formula  symmetry  case  functional  remark  result
In6P4AsSb  P3m1, no. 156  6 GPa  mBEEF  -  volume 25.4 Å³ per atom
EuHg  Pm-3m, no. 221  optimized from the CsCl prototype  PBEsol+SOC  -  density of states within about 0.4 eV of the Fermi level 2.676 states/eV per atom; largest spin moment on one atom 6.527 μB; largest orbital moment on one atom, in size 0.339 μB
Ti5In2Sn  I4/mmm, no. 139  -  MS2  doubtful: it includes the strain energy of another functional's geometry  formation energy -0.32 eV per atom
AuSn2Bi  P4/mmm, no. 123  -  r2SCAN meta-GGA  -  formation energy 0.12 eV per atom
Co2Ir4GaAl  P4/mmm, no. 123  -  MACE-MPA-0 (machine-learned potential)  -  lowest optical phonon at the zone centre (negative if imaginary) 20.54 cm⁻¹
CaNiSi2  Cmcm, no. 63  -  HISS  -  theoretical band gap 0.00 eV
TiCr2Ag9  P4/mmm, no. 123  -  r2SCAN meta-GGA  -  net magnetic moment 0.95 μB per atom
TiMo2Pt2Al4  C222, no. 21  4 GPa  HSE06 hybrid DFT  -  theoretical band gap 0.00 eV
LiHSe (lithium hydrogen selenide)  Cc, no. 9  -  WC  -  median energy of the optical transitions 6.690 eV
Nb5Te2  I4/mmm, no. 139  ε_biax = +2% in the (001) plane, all other strains zero  r²SCAN+D3(BJ)  -  density of states within about 0.2 eV of the Fermi level 0.811 states/eV per atom; mean in-plane stress, positive in tension 5.379 GPa
Co2InGe  Fm-3m, no. 225  -  r²SCAN+SOC  -  net magnetic moment 0.41 μB per atom
SnSb3  R-3m, no. 166  uniaxial ε_[11-20] = +2%, ε⊥ = 0  DFT (PBEsol)  -  density of states within about 0.2 eV of the Fermi level 0.386 states/eV per atom; energy relative to the unstrained cell 2.993 meV/atom; uniaxial stress, positive in tension 1.629 GPa
GdScSi  I4/mmm  +4.5% biaxial strain in the (001) plane, other dimensions held  MACE-MPA-0 (machine-learned potential)  -  energy relative to the unstrained cell 45.81 meV/atom; mean in-plane stress, positive in tension 6.378 GPa
Mg2Cd3ZnO6  P2/m, no. 10  uniaxial ε_[010] = -1.5%, ε⊥ = 0  DFT (PBEsol)  -  theoretical smallest direct gap 0.783 eV
CaAgAs  P-6m2  -  DFT (PBEsol)  -  density 5.515 g/cm³; mean distance to the nearest neighbour 2.758 Å; lattice constant a 4.360 Å; lattice constant c 4.077 Å; mean distance from the Ag site to its 3 nearest neighbours 2.517 Å
Ag2Sb2MnSe6  C2/c, no. 15  -  EV93  -  density of states within about 0.4 eV of the Fermi level 0.385 states/eV per atom; spin polarisation near the Fermi level 38.62 %; largest spin moment on one atom 3.864 μB